| compound | space group | system | theory | volume [Å³/atom] |
|---|---|---|---|---|
| PdNi3GeSi3 | Pm | at 16 GPa | PET-OMat-S (machine-learned potential) | 12.1 |
| Co$_{6}$MgGe$_{3}$Si$_{3}$ | No. 187 | at 3 GPa | PBE | 12.4 |